Sr3BPO3 in P63/mmc by optB86b-vdW (remark: doubtful: it includes the strain energy of another functional's geometry) -> ΔHf -2.51 eV/atom
Au2ZnGeTe4 in I-4 by SCAN+rVV10 -> ΔHf -0.15 eV/atom
A15 Nb3Si in Pm-3n by SevenNet-0 (machine-learned potential) -> ΔHf -0.34 eV/atom
HfV2SiC4 in P3m1 by DFT (PBEsol) -> ΔHf 0.06 eV/atom
TiRhNiCu in Pmmm by DFT-LDA -> ΔHf -0.51 eV/atom
Li3SbS4 in I-42m by HSE06 hybrid DFT (remark: doubtful: it includes the strain energy of another functional's geometry) -> ΔHf -0.93 eV/atom
MgHg5SSe5 in Cm by N12 -> ΔHf -0.24 eV/atom
La3Y2LuSb3P3 in Cm by MACE-MPA-0 (machine-learned potential) -> ΔHf -1.36 eV/atom